Computed values

According to DFT-r2SCAN, HfInN4Zr2 (P2/m) (remark: without LO-TO splitting) has a maximum zone-center phonon frequency (no LO-TO splitting) of 562 cm⁻¹. At the PET-OMat-S (machine-learned potential) level, AgCu4PtSn2 (Pmm2) (remark: without LO-TO splitting) shows a maximum zone-center phonon frequency (no LO-TO splitting) of 196 cm⁻¹. According to MACE-MPA-0 (machine-learned potential), F6NiTa (Fm-3m) (remark: without LO-TO splitting) has a maximum zone-center phonon frequency (no LO-TO splitting) of 560 cm⁻¹. According to MACE-MPA-0 (machine-learned potential), Ta2MnFeIr2Al2 (P-4m2) (remark: without LO-TO splitting) has a maximum zone-center phonon frequency (no LO-TO splitting) of 321 cm⁻¹. According to EAM (force field), Co2Ni3W2 (Cmmm) (remark: without LO-TO splitting) has a maximum zone-center phonon frequency (no LO-TO splitting) of 318 cm⁻¹. At the DFT-r2SCAN level, AlMn4W (F-43m) (remark: doubtful; without LO-TO splitting) shows a maximum zone-center phonon frequency (no LO-TO splitting) of 421 cm⁻¹. At the SevenNet-0 (machine-learned potential) level, Mg4Pb3S6Se (R3m) (remark: without LO-TO splitting) shows a maximum zone-center phonon frequency (no LO-TO splitting) of 319 cm⁻¹. According to SevenNet-0 (machine-learned potential), Ba2NRuZn (P4/mmm) (remark: without LO-TO splitting) has a maximum zone-center phonon frequency (no LO-TO splitting) of 514 cm⁻¹. At the PET-OMat-S (machine-learned potential) level, CoPd5 (Cmmm) (remark: without LO-TO splitting) shows a maximum zone-center phonon frequency (no LO-TO splitting) of 211 cm⁻¹. According to MACE-MPA-0 (machine-learned potential), AlBi2O6Ru (R-3) (remark: without LO-TO splitting) has a maximum zone-center phonon frequency (no LO-TO splitting) of 578 cm⁻¹. At the DFT-PBEsol level, Sc2TaCo (Imm2) (remark: without LO-TO splitting) shows a maximum zone-center phonon frequency (no LO-TO splitting) of 258 cm⁻¹. According to SevenNet-0 (machine-learned potential), Gd2Pt5Si2 (P4/mmm) (remark: without LO-TO splitting) has a maximum zone-center phonon frequency (no LO-TO splitting) of 439 cm⁻¹. At the PET-OMat-S (machine-learned potential) level, MoSiTa (Pnma) (remark: without LO-TO splitting) shows a maximum zone-center phonon frequency (no LO-TO splitting) of 451 cm⁻¹. At the rVV10 level, S2Se2VW (P-3m1) (remark: without LO-TO splitting) shows a maximum zone-center phonon frequency (no LO-TO splitting) of 396 cm⁻¹. According to DFT-PBEsol, M-niobium pentoxide (-1% uniaxial strain along [110]) (remark: without LO-TO splitting) has a maximum zone-center phonon frequency (no LO-TO splitting) of 1008 cm⁻¹. Measurements on unstrained Nb2O5 (H, P2/m) find a highest zone-centre phonon of 995 cm⁻¹ (298 K). According to DFT-PBEsol, Cl6In2NaY (R3) (remark: without LO-TO splitting) has a maximum zone-center phonon frequency (no LO-TO splitting) of 271 cm⁻¹.